First-principles data

Q: What does DFT-HSE06 give for a (101)-oriented surface of Na4CoO4 in P-1, #2 (terminated by Na over NaO, from the bulk band edges)?
A: The conduction band minimum below the vacuum level is 1.64 eV.

Task: estimate the DFT-HSE06 result for a (100)-oriented surface of Ti6Ga2O in Fm-3m, #225 (terminated by Ti2Ga2 over Ti4O, from the bulk band edges).
Answer: conduction band minimum below the vacuum level 3.44 eV

Task: estimate the DFT-r2SCAN result for a (001)-oriented surface of BaAlF5 in P212121, #19 (terminated by 2 F over Ba, from the bulk band edges).
Answer: conduction band minimum below the vacuum level -0.94 eV

Q: What does DFT-HSE06 give for a (010)-oriented surface of Hg2ZnTe3 in Cc, #9 (terminated by HgTe over HgTe, from the bulk band edges)?
A: The conduction band minimum below the vacuum level is 4.69 eV.

Task: estimate the DFT-r2SCAN result for the (11-20) surface of Ba(BF4)(PF6) in P-62m (ending in 4 F over 2 F, FP2 and 2 F, from the bulk band edges).
Answer: conduction band minimum below the vacuum level 2.21 eV

Q: What does DFT-HSE06 give for a (001)-oriented surface of CuCd2GaSe4 in I-42m, #121 (terminated by half a plane of Cd over 2 Se, from the bulk band edges)?
A: The conduction band minimum below the vacuum level is 4.04 eV.

Task: estimate the DFT-HSE06 result for a (10-12)-oriented surface of BaAgSb in P63/mmc, #194 (terminated by AgSb over 2 Ba, from the bulk band edges).
Answer: conduction band minimum below the vacuum level 2.75 eV

Task: estimate the DFT-HSE06 result for a (11-20)-oriented surface of CdIn4As4Se in R3m, #160 (terminated by CdIn4As4Se over CdIn4As4Se, from the bulk band edges).
Answer: conduction band minimum below the vacuum level 4.80 eV

Task: estimate the r²SCAN+U result for a (101)-oriented surface of Cs2V5O13 in I4mm, #107 (terminated by half a plane of O over 2 O and V, from the bulk band edges).
Answer: conduction band minimum below the vacuum level 5.36 eV

Task: estimate the DFT-HSE06 result for a (-112)-oriented surface of Ge4SeS3 in P-1, #2 (terminated by 2 S over Se, from the bulk band edges).
Answer: conduction band minimum below the vacuum level 3.92 eV

Task: estimate the DFT-r2SCAN result for a (110)-oriented surface of Y7ScO12 in C2/c, #15 (terminated by YO2 over Y2O2, from the bulk band edges).
Answer: conduction band minimum below the vacuum level 0.77 eV

Task: estimate the DFT-HSE06 result for a (11-1)-oriented surface of Li2SnSe3 in Cc, #9 (terminated by half a plane of Se over 2 Li, from the bulk band edges).
Answer: conduction band minimum below the vacuum level 3.89 eV

Q: What does r²SCAN+rVV10 give for a (110)-oriented surface of AgTaO(SeO3)2 in Cmcm, #63 (terminated by O over half a plane of Ag, Se and 3 O, from the bulk band edges)?
A: The conduction band minimum below the vacuum level is 3.61 eV.

Task: estimate the DFT-HSE06 result for a (001)-oriented surface of Cs3SmP2S8 in P21/c, #14 (terminated by Cs over S, from the bulk band edges) (remark: 4f levels left out).
Answer: conduction band minimum below the vacuum level 1.41 eV

Task: estimate the DFT-HSE06 result for a (001)-oriented surface of GeSi3 in P-4m2, #115 (terminated by Ge over Si, from the bulk band edges).
Answer: conduction band minimum below the vacuum level 4.18 eV

Task: estimate the DFT-HSE06 result for a (010)-oriented surface of Sr5In2P6 in Pbam, #55 (terminated by half a plane of Sr over Sr and P, from the bulk band edges).
Answer: conduction band minimum below the vacuum level 1.74 eV